{"compound": "aqueous half-reaction [Co(C3H4N2)(H2O)5]³⁺ + e⁻ ⇌ [Co(C3H4N2)(H2O)5]²⁺", "system": "ligand, in any protonation state: pyrazole", "method": "r2SCAN-D4/SMD//B3LYP-D4 with 12 explicit outer waters", "remark": "the method's mean absolute error on like measurements is 0.30 V", "standard electrode potential vs SHE [V]": 0.95}
{"compound": "N on S's site in free-standing monolayer 1T-ZrS2", "method": "HSE06", "remark": "such values missed their lab check", "E(-1/+1) - E_VBM [eV]": 0.38, "E_CBM - E(-1/+1) [eV]": 1.68, "position of the +1/-1 defect transition level relative to E_vac [eV]": -6.73}
{"compound": "Pd2MgCa2", "space_group": "Immm, #71", "system": "structure optimized with r2SCAN, axes chosen so that c > b > a", "method": "HSE06", "ballistic conductance per unit area across the (111) plane [×10¹⁵ S/m²]": 0.551}
{"compound": "unsupported (001) nanosheet comprising 6 cationic layers of m-HfO2 (P21/c)", "system": "pristine surfaces, 2D lattice optimized, areas of the initial as-cut cell", "method": "one-shot HSE06 on r2SCAN+rVV10 orbitals and geometries", "remark": "not checked against measurements", "surface energy (mean of both faces) [J m-2]": 1.40, "relative energy with the bulk monoclinic (P21/c) phase set to zero [meV per cation]": 384.3}
{"compound": "CO2 adsorption on fluorinated β-Ga2O3(010) (2.9 F_t and 8.7 F_br per nm²)", "system": "molecular adsorption, coverage 0.73 nm⁻²", "method": "r2SCAN+rVV10", "remark": "not checked against measurements; the surface is metastable, as it has a lower form", "E_ad (negative values indicate attraction to the surface) [eV]": -0.67}
{"compound": "gas-phase reaction Ti(NMe2)4 + HF → TiF(NMe2)3 + HNMe2", "method": "r2SCAN-D4//PBE0-D3(BJ)", "remark": "not checked against measurements", "enthalpy change of the reaction at 298 K [kJ mol⁻¹]": -117.7}
{"compound": "wurtzite AlN with Zn on 25% of the cation sites and Hf on 25% of the cation sites", "system": "stress-free, one quasi-random Al24Zn12Hf12N48 cell, uniform polarization reversal through the layered hexagonal structure", "method": "r2SCAN+rVV10", "remark": "this method missed its lab check; real films switch at far lower fields", "ideal coercive field from the steepest point of the switching energy profile, forward [MV/cm]": 14.0, "intrinsic coercive field from max. dE/dP along the path, backward switching [MV/cm]": 15.2}
{"compound": "the gas-phase dissociative ionization e⁻ + ZrF4 → ZrF3 + F⁺ + 2 e⁻", "method": "ωB97M-V//ωB97X-D3(BJ)", "remark": "not checked against measurements", "E_th (thermochemical, 0 K) [eV]": 24.14}
{"compound": "clean Mo(110)", "system": "surface Mo atom (bonded to 10 Mo, and to Cl of the adsorbate; level with the adsorbate-free surface's top heavy atom; one of 2 alike) beside the adsorbed product of the step HfCl4 → HfCl3* + Cl*, coverage = 0.89/nm2", "method": "RPBE ΔSCF on r2SCAN+rVV10 geometries", "remark": "its lab check passed, but had no case like this; the product may have lower forms", "Mo 3d5/2 binding energy (referenced to the Fermi level, calibrated to one measured line) [eV]": 227.71, "Mo 3d5/2 CLS relative to the substrate component [eV]": -0.19}
{"compound": "thin melt-quenched Ta film on fcc Cu(100)", "system": "layer areal density 26 atoms/nm², average of 2 samples, 102 Å² in-plane cell", "method": "r2SCAN + Boltzmann transport", "remark": "this method missed its lab check; a learned potential made the layer; so thin a layer can crystallize, which makes the result depend on the cell", "drift-momentum loss fraction 1 − p on electron scattering (specular = 0)": 0.992, "one surface's contribution to (ρ − ρ_0)d in a thick film [μΩ cm nm]": 11.32}
{"compound": "zinc-blende InAs", "space_group": "F-43m, #216", "system": "F substituting for As, neutral, off-site F, vacancy–interstitial-like, defect concentration 1×10²⁰ cm⁻³", "method": "r2SCAN + T-matrix and Boltzmann transport", "remark": "this method missed its lab check; the host's gap nearly or wholly closes in this functional; rough, as a distortion around the defect is nearly unstable", "lattice thermal conductivity at 300 K with defect scattering from the mass difference only [W/m·K]": 21.8, "lattice thermal conductivity at 300 K with defect scattering from force-constant changes only [W/m·K]": 8.31}
{"compound": "alpha-quartz SiO2", "system": "B substituting for Si paired with B substituting for Si, q = -1, S = 1/2, approximately C1 symmetry", "method": "DD-PBE0 on HSE06 geometries", "sum of B atomic spin populations [electrons]": -0.02, "sum of O atomic spin populations [electrons]": 1.02, "sum of Si atomic spin populations [electrons]": 0.00}
{"compound": "bare RuAl(110) surface", "system": "surface Al atom (bonded to 6 Ru and 2 Al, and to O of the adsorbate; 0.1 Å above the adsorbate-free surface's top heavy atom) beside intact adsorbed AlMe2(OiPr), coverage = 1.00/nm2", "method": "r2SCAN on r2SCAN+rVV10 geometries", "remark": "at best metastable, as a reacted form is lower", "initial-state Bader charge of Al (no core hole) [e]": 1.96, "final-state Bader charge of Al, including the core-hole charge [e]": 0.68}
{"compound": "monoclinic Ga2O3 (β phase, C2/m) with a substitutional Si density of 9.5×10²⁰/cm³ (2.5% of the Ga lattice sites)", "system": "ordered array of neutral impurities, 4 nearest-neighbor O, pure host's r2SCAN lattice, spin-orbit coupling neglected", "method": "HSE06 on r2SCAN geometries", "remark": "not checked against measurements", "change in VBM energy due to doping, with the host atom cores as reference [eV]": -0.027, "Bloch character retained by the valence band edge [%]": 95, "projection of the VBM state onto Si [%]": 0.0, "doping-induced conduction band edge shift (aligned at the host cores) [eV]": -0.133, "unfolded weight at the conduction band edge E_c [%]": 99, "percentage contribution of silicon to the conduction band minimum (CBM) [%]": 0.6}
{"compound": "hydrogen transfer from adsorbed Ta(NH2)Br3 to the N-terminated ε-TaN(10-11) surface to form adsorbed Ta(NH)Br3", "method": "harmonic transition-state theory on rev-vdW-DF2", "remark": "this method missed its lab check on barriers", "log10 of the forward rate coefficient in s⁻¹ at 200 °C": 4.7, "log10 of the forward rate coefficient in s⁻¹ at 300 °C": 6.2, "log10 of the forward rate coefficient in s⁻¹ at 400 °C": 7.2, "log10 of the site-normalized backward rate constant in s⁻¹ at unit coverages, 300 °C": -3.6}
{"compound": "an isolated pair of neutral Mn and Cs atoms", "system": "lowest electronic state found, relative to the separate atoms", "method": "scalar-relativistic PBE0", "remark": "not checked against measurements", "interaction potential at an internuclear distance of 1.3 Å [eV]": 47.72, "interaction potential at an internuclear distance of 1.4 Å [eV]": 31.99, "interaction potential at an internuclear distance of 1.5 Å [eV]": 21.71, "interaction potential at an internuclear distance of 1.6 Å [eV]": 14.93, "interaction potential at an internuclear distance of 1.8 Å [eV]": 7.562, "interaction potential at an internuclear distance of 2 Å [eV]": 4.031}
{"compound": "reaction Hf(CF3)Cl3(g) + e⁻ → Hf(CF3)Cl2⁺(g, rearranged) + Cl⁻(g) + e⁻", "method": "B2GP-PLYP-D3(BJ)//ωB97X-D3(BJ)", "remark": "not checked against measurements", "E_th (thermochemical, 0 K) [eV]": 7.49}
{"compound": "N dangling bond (backed by two Si and one Ga) near the interface of Si3N4 on the polar faces of Al0.25Ga0.75N", "system": "1.1 Å into the amorphous Si3N4 from interface 1, the metal face, (0001), of Al0.25Ga0.75N against Si3N4, total charge 0, reaction: N-H + H′2 → N-H′ + HH′", "method": "HISS + transition-state theory with a kT/h prefactor", "remark": "one path at one site in one model; an end point may not be fully relaxed; more than one step, with one saddle converged; not checked against measurements", "common logarithm of the zero-point-corrected back-reaction rate in s⁻¹ at 125 °C": -12.4, "common logarithm of the zero-point-corrected back-reaction rate in s⁻¹ at 400 °C": -1.9}
{"compound": "Σ13 (510)[001] symmetric tilt grain boundary in fluorite NiSi2", "method": "PBEsol + Landauer transport", "remark": "the same calculation in r2SCAN missed its lab check on pure metals' clean boundaries; a lower structure may exist", "RA [fΩ m²]": 3.05, "⟨R⟩, average electron reflection probability [%]": 62.8, "conductance per area from the Landauer formula [×10¹⁵ S/m²]": 0.2058}
{"compound": "gaseous AlFI2", "method": "PBE0-D3(BJ)", "permanent electric dipole moment [D]": 1.01, "E_HOMO [eV]": -8.03, "calculated ε_LUMO − ε_HOMO [eV]": 6.23, "zero-point vibrational energy [kJ mol⁻¹]": 11.9, "standard molar entropy at 298 K [J/(mol K)]": 349}
{"compound": "centrosymmetric orthorhombic (Pbcn) Hf0.5Zr0.5O2 with La dopants on 3.12% and Ta dopants on 3.12% of the metal sites", "system": "no applied stress, one SQS realization with cell contents Hf15Zr15LaTaO64", "method": "r2SCAN+rVV10", "remark": "not checked against measurements", "ΔE relative to the polar Pca2_1 phase [meV per formula unit]": 72.4}
{"compound": "B3 AlAs", "system": "H substituting for As, q = +2, with off-site relaxation of the hydrogen atom", "method": "r2SCAN", "on-site force constant of H along the softest direction [eV/Å²]": 1.7, "H self-force constant in the principal direction of intermediate stiffness [eV/Å²]": 2.1, "largest eigenvalue of the on-site force-constant matrix of H [eV/Å²]": 2.4}
{"compound": "La+Nb co-substituted ZrO2 with the tetragonal P42/nmc structure (cation-site fractions: 3.12% La, 3.12% Nb)", "system": "no applied stress, one SQS realization with cell contents Zr30LaNbO64", "method": "HSE06", "remark": "not checked against measurements", "shortest edge length of the pseudo-cubic unit cell [Å]": 5.089, "intermediate edge length of the pseudocubic cell [Å]": 5.095, "longest edge of the pseudocubic cell [Å]": 5.229}
{"compound": "the gas-phase reaction MoO2Cl2(NH3) → MoO2Cl2 + NH3", "method": "a collision-limit estimate on r2SCAN-D4//PBE0-D3(BJ)", "remark": "not checked against measurements", "log₁₀ of the upper-bound high-pressure-limit rate coefficient in s⁻¹ at 200 °C": 10.1, "log₁₀ of the upper-bound high-pressure-limit rate coefficient in s⁻¹ at 300 °C": 11.4, "log₁₀ of the upper-bound high-pressure-limit rate coefficient in s⁻¹ at 400 °C": 12.2}